Compound, System, Method, Remark, Quadrupole coupling C_Q of ¹⁷O [MHz]
a-InGaZnO4 (cooling rate 270 K/ps), "O atom (bonded to 1 In and 2 Ga; 3.42 Å from the defect) at interstitial H (charge -1; as a hydroxyl; nearest metals Zn at 2.6 Å, Zn at 2.7 Å, Zn at 2.8 Å, In at 2.9 Å and In at 3.3 Å)", HSE06 on r²SCAN geometries, "such values missed their lab check; a learned potential made the glass; metals trap two of the electrons, and in HSE06 such forms are almost never as stable as charge +1; includes a lasting rearrangement of the glass", 5.87